First-principles data

DFT-PBEsol predicts that NbWMo in P3m1 has an electronic density of states near the Fermi level (within about 0.2 eV) of 0.490 states/eV per atom and an average vF of 7.701 10⁵ m/s. DFT-PBE predicts that the (100) surface plane of ordered Nb0.5Ta0.5 in Cmmm (6.5 Å film) has an electronic density of states near the Fermi level (within about 0.2 eV) of 1.434 states/eV per atom.